Calculated properties

DFT-LDA run on LaIr2SnGe (Cmme) finished: density of states within about 0.4 eV of the Fermi level = 0.591 states/eV per atom
HSE06 hybrid DFT run on SrPt₂In₂ intermetallic (C2/m, No. 12) finished: calculated band gap = 0.00 eV